According to r2SCAN, monoclinic Hf-Ru-Ga compound HfRuGa2 (#11) has a calculated band gap of 0.00 eV.
According to r2SCAN+rVV10, orthorhombic SmCsGeS4 (#19) (remark: 4f levels left out) has a calculated band gap of 2.80 eV.
According to HSE06, Ac2SiBr2 (P-3m1) has a calculated band gap of 0.85 eV.
At the HSE06 level, orthorhombic bismuth chromium oxide (Bi6Cr2O15) (#37) shows a calculated band gap of 3.43 eV.